Computed values

hydroxylated (101) surface of α-cristobalite SiO₂, 4.9 OH nm⁻², all single silanols, reaction O-AlEt2* + O3 → O-AlEt(OOOEt)* (oxidant's insertion; following O-H* + AlEt3 → O-AlEt2* + C2H6; the grafted Al is bonded to one O and one OH of the surface), 1.63 nm² cell
functional: transition-state theory on HSE06-D3(BJ)//r2SCAN+rVV10
remark: not checked against measurements; a barrierless path may exist; a lower path may exist; a spin crossing wasn't calculated; an electron probably moves on adsorption; its electronic state is in doubt; one determinant describes ozone poorly; the surface has already gained unpaired spins
log10 of the rate constant in s⁻¹ from the adsorbed state at 100 °C: 10.0
log10 of the rate constant in s⁻¹ from the adsorbed state at 200 °C: 10.5
log10 of the rate constant in s⁻¹ from the adsorbed state at 300 °C: 10.8
log10 of the rate constant in s⁻¹ from the adsorbed state at 400 °C: 11.0